Computed values

When NbIr (P4/mmm) is calculated with DFT (r2SCAN) (remark: not checked against measurements; the lattice has imaginary phonons at 295 K in one or more functionals), the Nb s-orbital share of the PDOS at EF is 5 %, the PDOS_Nb-p(EF)/ΣPDOS(EF) is 2 %, the PDOS_Nb-d(EF)/ΣPDOS(EF) is 60 %, the Ir s-orbital share of the PDOS at EF is 2 %, the PDOS_Ir-p(EF)/ΣPDOS(EF) is 4 % and the PDOS_Ir-d(EF)/ΣPDOS(EF) is 27 %.

We ran r2SCAN+rVV10 on a C atom (in C6H18HfN3; bonded to 3 H and N; one of 6 alike) of the adsorbed product of the step O-H* + Hf(NMe2)4 → O-Hf(NMe2)3* + HNMe2 on hydroxylated MgO(111) substrate with 13.1 × 10¹⁴ bridging OH groups/cm² (coverage 1.09 × 10¹⁴ cm⁻²) (remark: the product may have lower forms) and found that its shortest C–H bond is 1.09 Å, its maximum C–H bond length is 1.11 Å, its d_C-N is 1.44 Å and its height above the topmost non-hydrogen atom of the adsorbate-free surface is 2.8 Å.

We ran ωB97M-V//ωB97X-D3(BJ) on bond cleavage in gaseous SbOCl2⁻ yielding SbCl2⁻ and a neutral O atom (remark: not checked against measurements; a ground state's spin is unsure) and found that its 0 K dissociation energy is 5.08 eV.

We ran RPBE + transition-state theory with r2SCAN vibrations on the Al adatom on Al3Hf(112) (D022 structure, Al-terminated) (surface atoms displaced to the lowest-energy structure found in the as-cut cell) (remark: the same calculation in r2SCAN missed its lab check on pure metals' adatoms; uses lower magnetic states in which it wasn't relaxed) and found that its base-10 logarithm of the defect diffusion coefficient (cm²/s) parallel to [11-1] at 300 °C is -8.6, its log10 of the surface mass-transport diffusivity δD (cm³/s) at 100 °C along [11-1], stoichiometric crystal is -26.0, its log10 of the surface mass-transport diffusivity δD (cm³/s) at 300 °C along [11-1], stoichiometric crystal is -20.0 and its log10 of the surface mass-transport diffusivity δD (cm³/s) at 400 °C along [11-1], stoichiometric crystal is -18.3.

When Si2Ti (Cmcm, #63) (at stoichiometry) is calculated with PBEsol + transition-state theory with r2SCAN vibrations (remark: the same calculation in r2SCAN missed its lab check on diffusion in compounds; leaves out a mechanism that could be faster; a lower path may exist), the local Arrhenius slope −kB ∂ln D/∂(1/T) at 300 °C for net-transport, non-tracer D of whole formula units along b is 5.27 eV, the lg(D∥b/(cm²/s)) for net, non-tracer transport of complete formula units, T = 100 °C is -68.7, the lg(D∥b/(cm²/s)) for net, non-tracer transport of complete formula units, T = 300 °C is -43.8 and the lg(D∥b/(cm²/s)) for net, non-tracer transport of complete formula units, T = 400 °C is -36.9.

We ran PBE0-D3(BJ) on gaseous Zr(NMe2)3(dmp) (dmp: 3-dimethylaminopropyl) and found that its dipole moment of the molecule, μ is 3.16 D, its orbital energy of the HOMO is -5.18 eV, its calculated frontier orbital energy gap is 4.84 eV, its E_ZPE is 1078.2 kJ/mol, its S°_298 is 668 J/(mol K) and its ω of the strongest IR band (harmonic) is 2946 1/cm.

When GeCl4 adsorbed on adsorbate-free Ge(100) with p(2×2) dimer buckling (surface cell area 1.28 nm²) is calculated with r2SCAN+rVV10, the energy change on adsorption of the intact molecule (negative if bound) is -0.47 eV.

When an O atom (bonded to 1 In, 1 Ga and 1 Zn at 1.79 to 2.12 Å) in amorphous In-Ga-Zn oxide (In:Ga:Zn = 2:1:2) (defect-free, quenched sample 4) is calculated with HSE06 on r2SCAN geometries (remark: such values missed their lab check; a learned potential made the glass), the electric quadrupole coupling constant C_Q of the O-17 nucleus is 4.44 MHz.

When a Zn atom (bonded to 3 O and 1 H; to 4 O without the defect; 1.98 Å from the defect) at an O vacancy holding two H (charge +2; as one H on metal and a hydroxyl; the missing O was bonded to 1 In and 3 Zn; nearest metals Zn at 2.0 Å, Zn at 2.0 Å, In at 2.1 Å, Zn at 2.4 Å and Zn at 3.6 Å) in amorphous In-Ga-Zn-O (In:Ga:Zn = 1:1:2) is calculated with DFT (r2SCAN) (remark: such values missed their lab check; a learned potential made the glass), the nuclear quadrupole coupling constant C_Q of ⁶⁷Zn is 38.5 MHz and the asymmetry ηQ of the quadrupole coupling tensor is 0.53.

When an ordered monolayer of the thiol C11H24S (R-SH → RS* + H*, R = undecyl, H* on a surface anion) on bare monoclinic HfO2(001) (2.53 molecules per nm², 2 per cell) is calculated with rev-vdW-DF2 (remark: includes a rearrangement of the surface), the n(gauche) for the tail bonds is 0 per cell, the average number of bonds to the surface is 1 per molecule and the avg. bond length, adsorbate S to substrate Hf is 2.50 Å.

When atomic O adsorbed on W(110) is calculated with rev-vdW-DF2, the minimum adsorbate–surface O–W distance is 2.05 Å.

When the reaction O-H* + (O)2Si(OEt)2* → (O)3Si(OEt)* + EtOH (later ligand exchange; following O-H* + Si(OEt)4 → O-Si(OEt)3* + EtOH and then O-H* + O-Si(OEt)3* → (O)2Si(OEt)2* + EtOH; the grafted Si is bonded to two O of the surface) on a-SiO2 surface, OH coverage 4.1 nm⁻² (1.45 nm² supercell) is calculated with ωB97M-V//r2SCAN+rVV10 with a CCSD(T) cluster correction (remark: r2SCAN+rVV10 missed its lab check on barriers; may be largely strain; one patch of a glass that a learned potential made), the ΔE‡ is 1.87 eV and the ΔE‡_rev (adsorbed products) is 0.95 eV.

We ran HSE06 on r2SCAN geometries on an O atom (bonded to 1 In, 1 Ga and 2 Zn at 1.84 to 2.51 Å) in amorphous-phase InGaZnO4 (quenched, defect-free, sample ID 8) (remark: such values missed their lab check; a learned potential made the glass) and found that its electric quadrupole coupling constant C_Q of the O-17 nucleus is 2.74 MHz.

When the F interstitial (F_i) in HfO4Zr (P21, #4) (ordered alloy, elemental reference states for all atomic chemical potentials) is calculated with r2SCAN with HSE06 band edges (remark: a lower state may be missing; not checked against measurements), the formation energy with the Fermi level at midgap is -1.65 eV and the most stable charge state with the Fermi level at midgap is -1 e.

We ran r2SCAN-D4//ωB97X-D3(BJ) on the gas-phase dissociation Ti(SiCl3)Cl3 → Ti(SiCl3)Cl2 + Cl (remark: not checked against measurements) and found that its energy required to break the bond at T = 0 K is 3.98 eV.

When m-phase ZrO2 (P21/c) containing indium at 12.5% and niobium at 12.5% of all cations (relaxed lattice parameters and positions (zero stress), one Zr24In4Nb4O64 SQS, no configurational averaging) is calculated with r2SCAN+rVV10 (remark: not checked against measurements), the B_VRH is 151 GPa and the shear modulus (Voigt–Reuss–Hill average) is 84 GPa.

When SiH2Cl2* → SiH2Cl* + Cl* on Cu(111) is calculated with rev-vdW-DF2 (remark: not checked against measurements), the energy of reaction with all species adsorbed separately is -0.44 eV.

When a Cl atom (bonded to Zr, and to Si of the surface; one of 2 alike) of intact adsorbed ZrCl4 on clean Si-Co-Si trilayer-terminated CoSi2(111) (coverage 0.91 × 10¹⁴ cm⁻²) is calculated with RPBE ΔSCF on r2SCAN+rVV10 geometries (remark: its lab check passed, but had no case like this; at best metastable, as a reacted form is lower), the Cl 2p3/2 XPS peak position on a Fermi-referenced binding-energy scale calibrated with one measured line is 198.77 eV.

When 2H-MoS2 (space group P63/mmc) doped with 2.3×10²¹ cm⁻³ rhenium occupying 12.5% of the molybdenum sites (bulk layered material, ordered neutral dopants, lattice constants fixed at pristine r2SCAN+rVV10 values, SOC neglected) is calculated with LAK on r2SCAN+rVV10 geometries (remark: not checked against measurements), the rigid-band EF − E_CBM of the pure host at equal electron concentration is 0.181 eV and the N(EF) of the undoped host with rigid bands filled to the same electron concentration is 2e+22 per eV per cm³.

When the aqueous cleavage of the Si-O bond of SiF-O at a corner of the cage Si4O6, whose other corners bear H (a cluster model of SiO2) by acid hydrolysis with H3O⁺ (3 extra explicit H2O, [etchant] = 1 M, associative pathway) is calculated with ωB97M-V/SMD//B3LYP-D4 (remark: this method missed its lab check; probably too high, as the hydronium must stay beside the bond), the activation free energy at 25 °C (largest rise from the reactants or any earlier minimum) is 63.7 kJ/mol, the per-bond log10 TST rate (rate in s⁻¹) for 1 M etchant at T = 25 °C is 1.6 and the log10 k_Eyring (second order, per bond, k in L mol⁻¹ s⁻¹, dilute limit, 25 °C) is 1.6.

We ran PBE0-D3(BJ)//ωB97X-D3(BJ) on the gas-phase dissociative electron attachment e⁻ + TeO(OH) → TeO + OH⁻ (remark: not checked against measurements) and found that its thermodynamic threshold (T = 0 K) is 1.10 eV.

We ran r2SCAN-D4//ωB97X-D3(BJ) on the gas-phase protolysis NbBr5 + N2H4 → Nb(NH2NH)Br4 + HBr (remark: the same calculation in ωB97M-V missed its lab check on activation energies) and found that its enthalpy of the singlet transition state for step 1 of 2 relative to the separated reactants at 298 K is -41.5 kJ/mol.

When Y at a substitutional site (YSi) in c-Si (ground-state structure at each charge state q) is calculated with DFT (r2SCAN), the donor level (1+/0) above Ev is 0.14 eV, the pressure derivative of the (+1/0) level position above the valence-band maximum is 0 meV/GPa and the shift per unit pressure of the (+1/0) trap depth measured from the conduction band edge, EC − ET is -17 meV/GPa.

We ran hybrid DFT (HSE06) on O interstitial near the SiO2/Si3N4 interface (3.2 Å into the amorphous Si3N4 from interface 1, bonded to 2 Si at charge 0, bonded to 2 Si at charge -2, Fermi level at the VBM of amorphous Si3N4, against O2 molecules) (remark: one site in one model; probably a metastable form; not converged with the cell's size; not checked against measurements) and found that its E^f (q = -2) is 1.44 eV.

We ran transition-state theory on PBE0-D3(BJ) on the gas-phase reaction Ta(NtBu)(NEtMe)3 → Ta(NtBu)(NHMe)(NEtMe)2 + C2H4 (remark: not checked against measurements) and found that its common logarithm of the unimolecular rate coefficient in the high-pressure limit (s⁻¹), 200 °C is -17.0, its common logarithm of the unimolecular rate coefficient in the high-pressure limit (s⁻¹), 300 °C is -11.7 and its common logarithm of the unimolecular rate coefficient in the high-pressure limit (s⁻¹), 400 °C is -7.9.

We ran ωB97X-D3(BJ) on gaseous AlCl2(NMe3) (name: dichloro(trimethylamine)aluminium) and found that its Hirshfeld charge q(Al) is 0.22 e, its Hirshfeld charge q(Cl) per atom is -0.27 e, its Hirshfeld charge on the trimethylamine ligand is 0.31 e, its Hirshfeld spin on Al is 0.74, its Hirshfeld spin population per Cl atom is 0.07 and its Hirshfeld spin population on the trimethylamine ligand is 0.11.

We ran r2SCAN-D4//ωB97X-D3(BJ) on the gas-phase dissociative ionization e⁻ + Si(OH)(OMe)3 → Si(OH)(OMe)2⁺ + OCH3 + 2 e⁻ (remark: not checked against measurements) and found that its thermodynamic threshold (T = 0 K) is 11.36 eV.

We ran hybrid DFT (HSE06) on S_i within the layer of freestanding monolayer MoS2 (2H phase) under a biaxial tensile strain of 2% (remark: the same atoms are lower as another defect; such sites, shapes and spins missed their lab check) and found that its N_↑ − N_↓ (q = +2) is 0.0 Bohr magnetons, its N_↑ − N_↓ (q = +1) is 1 Bohr magnetons and its N_↑ − N_↓ (q = 0) is 0.0 Bohr magnetons.

We ran hybrid DFT (HSE06) on P42/nmc-phase HfO2 with 6.25% Si cation substitution and uncompensated vacancies on 3.12% of the O sites (relaxed lattice parameters and positions (zero stress), one Hf30Si2O62 SQS, no configurational averaging) (remark: the same calculation in r2SCAN+rVV10 missed its lab check; the tetragonal cell is distorted, and is tetragonal only on average; the cell is held, and may deform if free; functionals disagree widely) and found that its orientationally averaged static dielectric constant, clamped cell is 71.6, its smallest principal static relative permittivity, strain-clamped is 19.6, its middle principal static relative permittivity at fixed strain is 56.0 and its maximum principal value of the clamped static dielectric tensor (constant strain) is 139.3.

When reacted OH (split into O (on Ti) and H2O (with OH from the slab, with no bond to the surface)) on TiN(111) with a complete O monolayer at the would-be N positions and 1/3 ML of H bound to O (coverage 1.08 × 10¹⁴ cm⁻²) is calculated with r2SCAN on r2SCAN+rVV10 geometries (remark: an idealized termination; other products may be lower), the work function Φ of the adsorbate/substrate system is 4.32 eV.

We ran DFT (r2SCAN) on tetragonal P42/nmc Hf0.5Zr0.5O2 with Ga substituting 6.25% of the cation sites and charge-compensating vacancies on 1.56% of the O sites (polar-phase (001) in-plane lattice, ε∥ = 0%, this phase in its lowest-energy epitaxial orientation, single quasirandom Hf15Zr15Ga2O63 supercell) (remark: not checked against measurements; the tetragonal cell is distorted, and is tetragonal only on average) and found that its average ion-clamped dielectric constant ε∞ is 4.80.

We ran transition-state theory on rev-vdW-DF2//r2SCAN+rVV10 on aniline adsorbed on β-Si3N4(0001) with surface group densities of 6.0 nm⁻² (OH) and 6.0 nm⁻² (NH) (1.50 nm² slab cell, gas phase at 10 Pa) (remark: not checked against measurements; the slab has a lower form) and found that its common logarithm of the fraction of sites occupied by the intact molecule at equilibrium at 250 °C, disregarding reactions is -7.1.